Simulation summary

Compound & Space group & Case & lab value & Method & Remark & Result \\
\hline
W2S3Se & C2/m & Bi substituting for W (next to 4 S and 2 Se), 1 in 8 & - & PBE+D3(BJ) & - & unit-cell edge length a 25.10 Å; b-axis lattice constant 3.269 Å; cell length c 5.697 Å; avg. dopant–NN distance (6 neighbors) 2.673 Å; ΔV$_{atom}$/V$_{atom}$ 5.133 % \\
trigonal Ta$_{2}$VC$_{3}$ & P$\bar{3}$m1, #164 & - & - & DFT (PBE) & - & unit-cell edge length a 3.116 Å; cell length c 7.530 Å; mass per unit volume 11.78 g cm⁻³; average nearest-neighbor distance ⟨d$_{NN}$⟩ 2.179 Å; shortest interatomic distance 2.145 Å \\
trigonal CaMn$_{2}$Te$_{3}$ & P$\bar{3}$m1, #164 & - & - & DFT (PBEsol) & not the ground state & unit-cell edge length a 4.152 Å; cell length c 10.30 Å \\
monoclinic InTaS$_{2}$Se$_{2}$ & Pm, #6 & - & - & PBE+D3(BJ) & - & unit-cell edge length a 5.830 Å; b-axis lattice constant 3.606 Å; cell length c 6.678 Å \\
tetragonal FeCoNi & I4mm, #107 & - & - & DFT (PBEsol) & - & unit-cell edge length a 2.454 Å; cell length c 10.62 Å; mass per unit volume 9.006 g cm⁻³; average nearest-neighbor distance ⟨d$_{NN}$⟩ 2.449 Å; shortest interatomic distance 2.447 Å \\
SnS2 & Fd-3m & - & SnS2 (α): density = 4.5 g/cm³ & DFT (PBEsol) & - & unit-cell edge length a 10.36 Å; mass per unit volume 4.371 g cm⁻³; average nearest-neighbor distance ⟨d$_{NN}$⟩ 2.573 Å; mean separation ⟨d⟩ between sulfur and its 3 closest neighbors 2.573 Å \\
rhombohedral ordered Al$_{0.75}$In$_{0.25}$ & R$\bar{3}$m, #166 & Pb$_{\mathrm{In}}$ center, -1.5% biaxial strain in the (111) plane, 1/9 doping & - & DFT (PBE) & - & unit-cell edge length a 5.923 Å; cell length c 7.656 Å; avg. dopant–NN distance (12 neighbors) 3.079 Å; ΔV$_{atom}$/V$_{atom}$ 0.825 % \\
rhombohedral Al$_{2}$CTe & R3m, #160 & - & - & DFT (PBEsol) & - & unit-cell edge length a 3.627 Å; cell length c 19.98 Å; mass per unit volume 4.237 g cm⁻³; average nearest-neighbor distance ⟨d$_{NN}$⟩ 2.144 Å; shortest interatomic distance 1.937 Å \\